According to LAK on r²SCAN geometries, an O atom (bonded to 1 In and 3 Zn; 2.63 Å from the defect) at interstitial H (charge -1; as H on metal; nearest metals In at 1.9 Å, Zn at 2.1 Å, Ga at 2.1 Å, Zn at 2.3 Å and In at 3.1 Å) in a-InGaZnO<sub>4</sub> (remark: such values missed their lab check; a learned potential made the glass; usually not the lowest form at this charge) has a ¹⁷O C_Q of -2.30 MHz.